DFT results

| Crystal | Space group | Functional | Enthalpy of mixing ΔH_mix from the Cmme end members RbAgZnS₂ and RbCuZnS₂ [meV atom⁻¹] |
|---|---|---|---|
| Rb2CuAgZn2S4 | C2/m | DFT-PBEsol | -0.423 |